DFT results

Q: What does HSE06 on r2SCAN geometries give for an O atom (bonded to 1 In, 1 Ga and 1 Zn; 3.82 Å from the defect) at interstitial H (charge +1; as a hydroxyl; nearest metals Ga at 2.4 Å, Zn at 2.7 Å, Zn at 2.9 Å, Zn at 2.9 Å and Ga at 3.1 Å) in InGaZnO$_{4}$ (amorphous, low density, 5.24 g/cm³) (remark: such values missed their lab check; a learned potential made the glass)?
A: The NQCC C_Q for ¹⁷O is 5.69 MHz.